tetragonal Hf4SnSi (space group P4/mcc, #124); DFT (r2SCAN); reflectance at 450 nm 45 %; reflectance at 550 nm 46 %; reflectance at 633 nm 50 %; reflectance at 650 nm 50 %